| Crystal | Space group | System | Theory | a_iso(¹⁴N) [MHz] | Axial part b of the ¹⁴N hyperfine interaction (A∥ = a_iso + 2b) [MHz] | ¹⁴N NQCC [MHz] | η_Q | Site spin magnetisation (Voronoi-cell integration) [electrons] | l = 0 projected spin population in the atom's PAW sphere [electrons] |
|---|---|---|---|---|---|---|---|---|---|
| wurtzite aluminum nitride | P6_3mc, No. 186 | Y–Mg defect pair (Y_Al–Mg_Al), charge 0, spin 1/2, about Cs symmetry, nucleus: N with 2 Al at 1.87 to 1.88 Å, 1 Mg at 2.12 Å and 1 Y at 2.17 Å, with the most spin | DFT-HSE06 | 23.1 | 33.6 | 5.28 | 0.19 | 0.714 | 0.017 |